Computed values

formula, space group, case, theory, remark, workfunction [eV]
Y6SbTe3S2, C2/m, "(010) face, 12.3 Å thick layer", r²SCAN, -, 2.8
Cu2Pt3, P4/m, "(110) face, 8.6 Å thick layer", GGA-PBEsol, -, 5.0
NbTiHfN3, P3m1, "(11-20) face, 9.3 Å thick layer", HSEsol+SOC, -, 2.9
BaPd2Ga, P63/mmc, "(10-10) surface, 7.6 Å film", r²SCAN+SOC, -, 3.0
FeMn3, I4/mmm, "(100) face, 5.2 Å thick layer", GGA-PBEsol, "doubtful: the cells may differ in a second way, such as a distortion that only some of them made, so their differences needn't come from the stated change", 4.8
SnAu2Gd2, P4/mbm, "(100) face, 3.9 Å thick layer", LDA+U, -, 4.0
ZnPtSr, P4/nmm, "(100) face, 8.7 Å thick layer", rev-vdW-DF2, -, 3.4
Zr2S3, C2/m, "(010) face, 10.7 Å thick layer", BEEF-vdW, -, 4.4